Calculated properties

formula; space group; theory; calculated widest gap near the Fermi level [eV]; calculated gap between filled and empty levels [eV]; measured
alpha-OPb; P4/nmm; DD-r2SCANH; 2.369; 2.369; band gap 1.96 eV (α, direct)